We ran DFT (r2SCAN) on Ti5Si3N (P6_3/mcm) and found that its ħω_p is 2.57 eV, its r.m.s. Fermi speed is 2.82 ×10⁵ m/s, its λ × ρ0 is 22.2 ×10⁻¹⁶ Ω m², its ħω_p,min is 2.28 eV, its largest intraband plasma frequency is 3.07 eV and its ρλ product along the best axis is 15.9 ×10⁻¹⁶ Ω m². We ran DFT (r2SCAN) on Co3Y5 (I4/mcm) and found that its ħω_p is 1.85 eV, its r.m.s. Fermi speed is 2.23 ×10⁵ m/s, its λ × ρ0 is 33.8 ×10⁻¹⁶ Ω m², its ħω_p,min is 1.82 eV, its largest intraband plasma frequency is 1.93 eV and its ρλ product along the best axis is 31.5 ×10⁻¹⁶ Ω m². We ran DFT (r2SCAN) on BaNi3As2 (C2/m) and found that its ħω_p is 2.82 eV, its r.m.s. Fermi speed is 2.58 ×10⁵ m/s, its λ × ρ0 is 17.4 ×10⁻¹⁶ Ω m², its ħω_p,min is 1.70 eV, its largest intraband plasma frequency is 3.70 eV and its ρλ product along the best axis is 11.2 ×10⁻¹⁶ Ω m². When Ir8Rh2V (C2/m) is calculated with DFT (r2SCAN), the ħω_p is 5.18 eV, the r.m.s. Fermi speed is 3.97 ×10⁵ m/s, the λ × ρ0 is 8.08 ×10⁻¹⁶ Ω m², the ħω_p,min is 5.02 eV, the largest intraband plasma frequency is 5.29 eV and the ρλ product along the best axis is 7.66 ×10⁻¹⁶ Ω m². When Ga3ZnAu4Sr2 (P-4m2) is calculated with DFT (r2SCAN), the ħω_p is 4.93 eV, the r.m.s. Fermi speed is 6.57 ×10⁵ m/s, the λ × ρ0 is 14.1 ×10⁻¹⁶ Ω m², the ħω_p,min is 4.28 eV, the largest intraband plasma frequency is 5.23 eV and the ρλ product along the best axis is 12.1 ×10⁻¹⁶ Ω m². When CrVSi4 (C2/m) is calculated with DFT (r2SCAN), the ħω_p is 3.33 eV, the r.m.s. Fermi speed is 3.60 ×10⁵ m/s, the λ × ρ0 is 16.5 ×10⁻¹⁶ Ω m², the ħω_p,min is 2.39 eV, the largest intraband plasma frequency is 4.03 eV and the ρλ product along the best axis is 12.4 ×10⁻¹⁶ Ω m². We ran DFT (r2SCAN) on La6O5N (C2/m) and found that its ħω_p is 5.74 eV, its r.m.s. Fermi speed is 7.33 ×10⁵ m/s, its λ × ρ0 is 11.3 ×10⁻¹⁶ Ω m², its ħω_p,min is 5.52 eV, its largest intraband plasma frequency is 5.88 eV and its ρλ product along the best axis is 10.9 ×10⁻¹⁶ Ω m². When Rh2NiY (R-3m) is calculated with DFT (r2SCAN), the ħω_p is 3.23 eV, the r.m.s. Fermi speed is 3.30 ×10⁵ m/s, the λ × ρ0 is 16.3 ×10⁻¹⁶ Ω m², the ħω_p,min is 2.84 eV, the largest intraband plasma frequency is 3.42 eV and the ρλ product along the best axis is 15.4 ×10⁻¹⁶ Ω m². We ran DFT (r2SCAN) on Rh3Ta2 (Fdd2) and found that its ħω_p is 2.34 eV, its r.m.s. Fermi speed is 2.22 ×10⁵ m/s, its λ × ρ0 is 21.3 ×10⁻¹⁶ Ω m², its ħω_p,min is 1.92 eV, its largest intraband plasma frequency is 2.55 eV and its ρλ product along the best axis is 17.5 ×10⁻¹⁶ Ω m². We ran DFT (r2SCAN) on AgMg2Ca (P4/nmm) and found that its ħω_p is 5.61 eV, its r.m.s. Fermi speed is 7.51 ×10⁵ m/s, its λ × ρ0 is 12.6 ×10⁻¹⁶ Ω m², its ħω_p,min is 5.57 eV, its largest intraband plasma frequency is 5.63 eV and its ρλ product along the best axis is 12.4 ×10⁻¹⁶ Ω m². We ran DFT (r2SCAN) on MnTb3B7 (Cmcm) and found that its ħω_p is 1.48 eV, its r.m.s. Fermi speed is 2.20 ×10⁵ m/s, its λ × ρ0 is 56.3 ×10⁻¹⁶ Ω m², its ħω_p,min is 1.18 eV, its largest intraband plasma frequency is 1.65 eV and its ρλ product along the best axis is 45.0 ×10⁻¹⁶ Ω m². We ran DFT (r2SCAN) on Ga2Au5Ca (Immm) and found that its ħω_p is 5.62 eV, its r.m.s. Fermi speed is 8.36 ×10⁵ m/s, its λ × ρ0 is 13.5 ×10⁻¹⁶ Ω m², its ħω_p,min is 5.38 eV, its largest intraband plasma frequency is 5.97 eV and its ρλ product along the best axis is 11.5 ×10⁻¹⁶ Ω m². When Sc4Ni2IrCu (R-3m) is calculated with DFT (r2SCAN), the ħω_p is 4.76 eV, the r.m.s. Fermi speed is 5.09 ×10⁵ m/s, the λ × ρ0 is 11.6 ×10⁻¹⁶ Ω m², the ħω_p,min is 4.72 eV, the largest intraband plasma frequency is 4.78 eV and the ρλ product along the best axis is 11.5 ×10⁻¹⁶ Ω m². When Ga2ZnAg6 (C2/m) is calculated with DFT (r2SCAN), the ħω_p is 6.82 eV, the r.m.s. Fermi speed is 11.1 ×10⁵ m/s, the λ × ρ0 is 12.2 ×10⁻¹⁶ Ω m², the ħω_p,min is 6.11 eV, the largest intraband plasma frequency is 7.22 eV and the ρλ product along the best axis is 10.8 ×10⁻¹⁶ Ω m². We ran DFT (r2SCAN) on Sc8C3OSe4 (R-3m) and found that its ħω_p is 3.23 eV, its r.m.s. Fermi speed is 4.60 ×10⁵ m/s, its λ × ρ0 is 22.8 ×10⁻¹⁶ Ω m², its ħω_p,min is 2.47 eV, its largest intraband plasma frequency is 3.54 eV and its ρλ product along the best axis is 19.3 ×10⁻¹⁶ Ω m². We ran DFT (r2SCAN) on Sn4GaPd3La2 (P-4m2) and found that its ħω_p is 4.28 eV, its r.m.s. Fermi speed is 6.63 ×10⁵ m/s, its λ × ρ0 is 18.5 ×10⁻¹⁶ Ω m², its ħω_p,min is 2.60 eV, its largest intraband plasma frequency is 4.91 eV and its ρλ product along the best axis is 14.3 ×10⁻¹⁶ Ω m². We ran DFT (r2SCAN) on Zn2Ni3Mg (P4/mmm) and found that its ħω_p is 5.78 eV, its r.m.s. Fermi speed is 7.52 ×10⁵ m/s, its λ × ρ0 is 11.6 ×10⁻¹⁶ Ω m², its ħω_p,min is 5.39 eV, its largest intraband plasma frequency is 6.48 eV and its ρλ product along the best axis is 9.27 ×10⁻¹⁶ Ω m². We ran DFT (r2SCAN) on Pd2Mg3Sr (P6/mmm) and found that its ħω_p is 4.81 eV, its r.m.s. Fermi speed is 6.44 ×10⁵ m/s, its λ × ρ0 is 14.8 ×10⁻¹⁶ Ω m², its ħω_p,min is 4.09 eV, its largest intraband plasma frequency is 6.00 eV and its ρλ product along the best axis is 10.1 ×10⁻¹⁶ Ω m². We ran DFT (r2SCAN) on Ba2CaOsO6 (Fm-3m) and found that its ħω_p is 1.48 eV, its r.m.s. Fermi speed is 1.52 ×10⁵ m/s, its λ × ρ0 is 36.1 ×10⁻¹⁶ Ω m² and its spin polarization of the current is 100 %. When Mg2Cu2In (P4/mbm) is calculated with DFT (r2SCAN), the ħω_p is 6.35 eV, the r.m.s. Fermi speed is 10.4 ×10⁵ m/s, the λ × ρ0 is 13.4 ×10⁻¹⁶ Ω m², the ħω_p,min is 5.83 eV, the largest intraband plasma frequency is 7.29 eV and the ρλ product along the best axis is 10.6 ×10⁻¹⁶ Ω m². When Cu3BaAs2 (C2/m) is calculated with DFT (r2SCAN), the ħω_p is 2.98 eV, the r.m.s. Fermi speed is 4.49 ×10⁵ m/s, the λ × ρ0 is 26.1 ×10⁻¹⁶ Ω m², the ħω_p,min is 1.96 eV, the largest intraband plasma frequency is 4.12 eV and the ρλ product along the best axis is 14.3 ×10⁻¹⁶ Ω m². When Co3NiTe8 (R-3m) is calculated with r²SCAN+rVV10, the ħω_p is 3.64 eV, the r.m.s. Fermi speed is 5.56 ×10⁵ m/s, the λ × ρ0 is 22.3 ×10⁻¹⁶ Ω m², the ħω_p,min is 2.06 eV, the largest intraband plasma frequency is 4.21 eV and the ρλ product along the best axis is 16.8 ×10⁻¹⁶ Ω m². When SmTe3 (Cmcm) is calculated with r²SCAN+rVV10, the ħω_p is 5.94 eV, the r.m.s. Fermi speed is 14.6 ×10⁵ m/s, the λ × ρ0 is 21.0 ×10⁻¹⁶ Ω m², the ħω_p,min is 0.58 eV, the largest intraband plasma frequency is 7.36 eV and the ρλ product along the best axis is 13.7 ×10⁻¹⁶ Ω m². We ran DFT (r2SCAN) on Mg14SiBi (Amm2) and found that its ħω_p is 5.19 eV, its r.m.s. Fermi speed is 7.97 ×10⁵ m/s, its λ × ρ0 is 15.5 ×10⁻¹⁶ Ω m², its ħω_p,min is 4.99 eV, its largest intraband plasma frequency is 5.34 eV and its ρλ product along the best axis is 14.6 ×10⁻¹⁶ Ω m². When Bi2AgSe4 (C2/m) is calculated with r²SCAN+rVV10, the ħω_p is 2.65 eV, the r.m.s. Fermi speed is 3.28 ×10⁵ m/s, the λ × ρ0 is 25.0 ×10⁻¹⁶ Ω m², the ħω_p,min is 1.90 eV, the largest intraband plasma frequency is 3.38 eV and the ρλ product along the best axis is 16.5 ×10⁻¹⁶ Ω m². When Ga2Pt9Sc (P4/mmm) is calculated with DFT (r2SCAN), the ħω_p is 4.00 eV, the r.m.s. Fermi speed is 3.78 ×10⁵ m/s, the λ × ρ0 is 12.5 ×10⁻¹⁶ Ω m², the ħω_p,min is 3.44 eV, the largest intraband plasma frequency is 4.25 eV and the ρλ product along the best axis is 11.2 ×10⁻¹⁶ Ω m². When Ir6MnTi5 (Immm) is calculated with DFT (r2SCAN), the ħω_p is 2.62 eV, the r.m.s. Fermi speed is 2.63 ×10⁵ m/s, the λ × ρ0 is 21.8 ×10⁻¹⁶ Ω m², the ħω_p,min is 2.32 eV, the largest intraband plasma frequency is 2.76 eV and the ρλ product along the best axis is 16.3 ×10⁻¹⁶ Ω m². When GaAg2Sr8 (Cm) is calculated with DFT (r2SCAN), the ħω_p is 1.51 eV, the r.m.s. Fermi speed is 2.29 ×10⁵ m/s, the λ × ρ0 is 53.7 ×10⁻¹⁶ Ω m², the ħω_p,min is 1.25 eV, the largest intraband plasma frequency is 1.70 eV and the ρλ product along the best axis is 43.7 ×10⁻¹⁶ Ω m². We ran DFT (r2SCAN) on Zn4IrSc5 (P4/mmm) and found that its ħω_p is 4.28 eV, its r.m.s. Fermi speed is 4.24 ×10⁵ m/s, its λ × ρ0 is 12.3 ×10⁻¹⁶ Ω m², its ħω_p,min is 3.99 eV, its largest intraband plasma frequency is 4.41 eV and its ρλ product along the best axis is 11.6 ×10⁻¹⁶ Ω m². When Pd3Te2 (Ibam) is calculated with DFT (r2SCAN), the ħω_p is 4.15 eV, the r.m.s. Fermi speed is 4.69 ×10⁵ m/s, the λ × ρ0 is 14.3 ×10⁻¹⁶ Ω m², the ħω_p,min is 3.58 eV, the largest intraband plasma frequency is 4.64 eV and the ρλ product along the best axis is 11.1 ×10⁻¹⁶ Ω m². We ran r²SCAN+rVV10 on AuNiTe2 (R-3m) and found that its ħω_p is 3.38 eV, its r.m.s. Fermi speed is 6.53 ×10⁵ m/s, its λ × ρ0 is 28.8 ×10⁻¹⁶ Ω m², its ħω_p,min is 0.99 eV, its largest intraband plasma frequency is 4.08 eV and its ρλ product along the best axis is 19.9 ×10⁻¹⁶ Ω m². We ran DFT (r2SCAN) on Al7Au3Ce (R-3c) and found that its ħω_p is 2.99 eV, its r.m.s. Fermi speed is 5.11 ×10⁵ m/s, its λ × ρ0 is 30.8 ×10⁻¹⁶ Ω m², its ħω_p,min is 1.80 eV, its largest intraband plasma frequency is 3.43 eV and its ρλ product along the best axis is 24.2 ×10⁻¹⁶ Ω m².